Simulation summary

Compound & System & Functional & Remark & Barrier to hop into a neighbouring Ni vacancy [eV] \\
\hline
Re substituted at the Ni position in non-crystalline Ni$_{55}$W$_{45}$ & sample mean, one value per site & DFT-r2SCAN & not checked against measurements; a learned potential made the glass; only 1 site gave a value; sites were chosen for an easy hop of the host's atom & 0.42 \\